DFT results

- V5Rh4Ir (space group P4/mmm): r2SCAN meta-GGA states at the Fermi level per eV per atom of its element (V 3d) 1.34, states at the Fermi level per eV per atom of its element (Rh 4d) 0.40, states at the Fermi level per eV per atom of its element (Ir 5d) 0.40
- monoclinic Ru6Ta5Zr (space group P2/m): r2SCAN meta-GGA states at the Fermi level per eV per atom of its element (Zr 4d) 0.24, states at the Fermi level per eV per atom of its element (Ta 5d) 0.72, states at the Fermi level per eV per atom of its element (Ru 4d) 0.45
- orthorhombic CrRh2Ti3 (space group Cmmm): r2SCAN meta-GGA states at the Fermi level per eV per atom of its element (Ti 3d) 0.31, states at the Fermi level per eV per atom of its element (Cr 3d) 0.39, states at the Fermi level per eV per atom of its element (Rh 4d) 0.25
- monoclinic In5Pt2Sc4 (space group P2/m): r2SCAN meta-GGA states at the Fermi level per eV per atom of its element (Sc 3d) 0.74, states at the Fermi level per eV per atom of its element (Pt 5d) 0.14, states at the Fermi level per eV per atom of its element (In 5s) 0.039, states at the Fermi level per eV per atom of its element (In 5p) 0.34
- orthorhombic Ag3Sr2Zn (space group Fmmm): r2SCAN meta-GGA states at the Fermi level per eV per atom of its element (Sr 4d) 0.60, states at the Fermi level per eV per atom of its element (Ag 4d) 0.030, states at the Fermi level per eV per atom of its element (Zn 3d) 0.005
- Ag2ZnGaS4 (space group I-4): r2SCAN meta-GGA states at the Fermi level per eV per atom of its element (Ag 4d) 0.70, states at the Fermi level per eV per atom of its element (Zn 3d) 0.060, states at the Fermi level per eV per atom of its element (Ga 4s) 0.006, states at the Fermi level per eV per atom of its element (Ga 4p) 0.037, states at the Fermi level per eV per atom of its element (S 3p) 0.98
- orthorhombic Mn3Si4Ti2 (space group Cmce): r2SCAN meta-GGA states at the Fermi level per eV per atom of its element (Ti 3d) 0.81, states at the Fermi level per eV per atom of its element (Mn 3d) 0.69, states at the Fermi level per eV per atom of its element (Si 3p) 0.13
- tetragonal AsRh5Sn (space group P4/mmm): r2SCAN meta-GGA states at the Fermi level per eV per atom of its element (Rh 4d) 1.05, states at the Fermi level per eV per atom of its element (Sn 5s) 0.12, states at the Fermi level per eV per atom of its element (Sn 5p) 0.16, states at the Fermi level per eV per atom of its element (As 4s) 0.013, states at the Fermi level per eV per atom of its element (As 4p) 0.33
- La6GeAs5 (space group C2/m): r2SCAN+rVV10 states at the Fermi level per eV per atom of its element (La 5d) 0.33, states at the Fermi level per eV per atom of its element (La 4f) 0.10, states at the Fermi level per eV per atom of its element (Ge 4s) 0.002, states at the Fermi level per eV per atom of its element (Ge 4p) 2.49, states at the Fermi level per eV per atom of its element (As 4s) 0.003, states at the Fermi level per eV per atom of its element (As 4p) 0.38
- rhombohedral Al2Ca3Mg7 (space group R-3m): r2SCAN meta-GGA states at the Fermi level per eV per atom of its element (Ca 3d) 0.70, states at the Fermi level per eV per atom of its element (Al 3p) 0.63
- tetragonal AuCa2Ge4Pt3 (space group P-4m2): r2SCAN meta-GGA states at the Fermi level per eV per atom of its element (Ca 3d) 0.31, states at the Fermi level per eV per atom of its element (Pt 5d) 0.26, states at the Fermi level per eV per atom of its element (Au 5d) 0.13, states at the Fermi level per eV per atom of its element (Ge 4s) 0.043, states at the Fermi level per eV per atom of its element (Ge 4p) 0.41
- tetragonal CuGaLaRhSn (space group P4/nmm): r2SCAN meta-GGA states at the Fermi level per eV per atom of its element (Sn 5s) 0.038, states at the Fermi level per eV per atom of its element (Sn 5p) 0.35
- monoclinic Al8V5 (space group Cm): r2SCAN meta-GGA states at the Fermi level per eV per atom of its element (V 3d) 0.75, states at the Fermi level per eV per atom of its element (Al 3p) 0.14
- monoclinic C4NbSc2U (space group P2/m): r2SCAN meta-GGA states at the Fermi level per eV per atom of its element (U 6d) 0.15, states at the Fermi level per eV per atom of its element (U 5f) 1.83, states at the Fermi level per eV per atom of its element (Sc 3d) 0.35, states at the Fermi level per eV per atom of its element (Nb 4d) 0.48, states at the Fermi level per eV per atom of its element (C 2p) 0.12
- BaEuAg2S2F2 (space group P4mm): r2SCAN meta-GGA states at the Fermi level per eV per atom of its element (Ag 4d) 0.001, states at the Fermi level per eV per atom of its element (Ba 5d) 0.001, states at the Fermi level per eV per atom of its element (Eu 5d) 0.011, states at the Fermi level per eV per atom of its element (Eu 4f) 1.85, states at the Fermi level per eV per atom of its element (S 3p) 0.011, states at the Fermi level per eV per atom of its element (F 2p) 0.004
- La4GaAsSe2 (space group P2/m): r2SCAN+rVV10 states at the Fermi level per eV per atom of its element (La 5d) 0.33, states at the Fermi level per eV per atom of its element (La 4f) 0.046, states at the Fermi level per eV per atom of its element (Ga 4s) 0.001, states at the Fermi level per eV per atom of its element (Ga 4p) 0.57, states at the Fermi level per eV per atom of its element (As 4s) 0.001, states at the Fermi level per eV per atom of its element (As 4p) 0.046
- LaMgAg2In2 (space group P-3m1): r2SCAN meta-GGA states at the Fermi level per eV per atom of its element (La 5d) 1.36, states at the Fermi level per eV per atom of its element (La 4f) 0.10, states at the Fermi level per eV per atom of its element (Ag 4d) 0.072, states at the Fermi level per eV per atom of its element (In 5s) 0.029, states at the Fermi level per eV per atom of its element (In 5p) 0.77
- orthorhombic CCo2GeTh (space group Cmcm): r2SCAN meta-GGA states at the Fermi level per eV per atom of its element (Th 6d) 0.35, states at the Fermi level per eV per atom of its element (Th 5f) 0.27, states at the Fermi level per eV per atom of its element (Co 3d) 0.75, states at the Fermi level per eV per atom of its element (Ge 4s) 0.031, states at the Fermi level per eV per atom of its element (Ge 4p) 0.18, states at the Fermi level per eV per atom of its element (C 2p) 0.29
- trigonal AuIn2Ni (space group P-3m1): r2SCAN meta-GGA states at the Fermi level per eV per atom of its element (Ni 3d) 0.41, states at the Fermi level per eV per atom of its element (Au 5d) 0.061, states at the Fermi level per eV per atom of its element (In 5s) 0.078, states at the Fermi level per eV per atom of its element (In 5p) 0.42
- monoclinic HfSe4Sn (space group C2/m): r2SCAN+rVV10 states at the Fermi level per eV per atom of its element (Hf 5d) 0.054, states at the Fermi level per eV per atom of its element (Sn 5s) 0.060, states at the Fermi level per eV per atom of its element (Sn 5p) 0.007, states at the Fermi level per eV per atom of its element (Se 4p) 0.15
- monoclinic AgAlCu (space group P2_1/m): r2SCAN meta-GGA states at the Fermi level per eV per atom of its element (Cu 3d) 0.084, states at the Fermi level per eV per atom of its element (Ag 4d) 0.054, states at the Fermi level per eV per atom of its element (Al 3p) 0.35
- tetragonal Am2Se4Sr (space group I-42d): r2SCAN+rVV10 states at the Fermi level per eV per atom of its element (Sr 4d) 0.074, states at the Fermi level per eV per atom of its element (Am 6d) 0.13, states at the Fermi level per eV per atom of its element (Am 5f) 1.76, states at the Fermi level per eV per atom of its element (Se 4p) 0.25
- cubic Al2IrPd (space group Fm-3m): r2SCAN meta-GGA states at the Fermi level per eV per atom of its element (Ir 5d) 0.57, states at the Fermi level per eV per atom of its element (Pd 4d) 0.32, states at the Fermi level per eV per atom of its element (Al 3p) 0.23
- tetragonal LaNiPRhSn (space group P4/nmm): r2SCAN meta-GGA states at the Fermi level per eV per atom of its element (P 3p) 0.39